| formula | case | theory | remark | result |
|---|---|---|---|---|
| joint attack of aqueous HF and H3O⁺ on cluster-modeled low-k organosilicate (Si(CH3)F2-OSiH3) with Si-O bond rupture | 3 further explicit waters, etchant at 1 mol/L, its parts already together, associative path | r2SCAN-D4/SMD//B3LYP-D4 | this method missed its lab check | Gibbs energy of the reactant complex relative to the separated reactants (25 °C) 37.3 kJ/mol; Gibbs energy of the first transition state relative to the separated reactants (Si-F forms and H transfer, 25 °C) 63.9 kJ/mol; Gibbs energy of the first intermediate relative to the separated reactants (adduct, 25 °C) 61.9 kJ/mol; Gibbs energy of the second transition state relative to the separated reactants (2 H transfers, 25 °C) 54.8 kJ/mol; Gibbs energy of the second intermediate relative to the separated reactants (adduct, 25 °C) 50.1 kJ/mol; Gibbs energy of the third transition state relative to the separated reactants (Si-O breaks, 25 °C) 58.0 kJ/mol |
| NH3-promoted Si–N hydrolysis of the silicon nitride model cluster Si(NH2)2(OH)-NH2 in water | 3 further explicit waters, etchant at 1 mol/L, direct path with no adduct | ωB97M-V/C-PCM//B3LYP-D4 | this method missed its lab check | Gibbs energy of the reactant complex relative to the separated reactants (25 °C) 26.8 kJ/mol; Gibbs energy of the transition state relative to the separated reactants (Si-O forms, Si-N breaks and H transfer, 25 °C) 72.2 kJ/mol; Gibbs energy of the product complex relative to the separated reactants (25 °C) -28.1 kJ/mol |
| aqueous-phase silicon–nitrogen bond scission by two HF in silicon nitride modeled as the Si(NHSiH3)(OH)2-NHSiH3 cluster | 3 further explicit waters, etchant at 1 mol/L, its parts already together, associative path | ωB97M-V/C-PCM//B3LYP-D4 | this method missed its lab check | Gibbs energy of the reactant complex relative to the separated reactants (25 °C) 21.5 kJ/mol; Gibbs energy of the first transition state relative to the separated reactants (Si-F forms, 25 °C) 43.8 kJ/mol; Gibbs energy of the first intermediate relative to the separated reactants (adduct, 25 °C) 0.0 kJ/mol; Gibbs energy of the second intermediate relative to the separated reactants (adduct, 25 °C) -4.1 kJ/mol; Gibbs energy of the second transition state relative to the separated reactants (Si-N breaks, 25 °C) -0.5 kJ/mol; Gibbs energy of the product complex relative to the separated reactants (25 °C) -38.9 kJ/mol |
| Si–H bond-breaking reaction of Si(SiH3)3–H, a cluster model for Si, with F⁻(aq) | 1 further explicit water, etchant at 1 mol/L, associative path | ωB97M-V/C-PCM//B3LYP-D4 | this method missed its lab check; with so few waters the separated reactants lie too high, so the etchant seems too reactive | Gibbs energy of the reactant complex relative to the separated reactants (25 °C) 18.1 kJ/mol; Gibbs energy of the first transition state relative to the separated reactants (Si-F forms, 25 °C) 23.5 kJ/mol; Gibbs energy of the intermediate relative to the separated reactants (adduct, 25 °C) 11.4 kJ/mol; Gibbs energy of the second transition state relative to the separated reactants (Si-H breaks and H transfer, 25 °C) 91.3 kJ/mol; Gibbs energy of the product complex relative to the separated reactants (25 °C) -47.3 kJ/mol |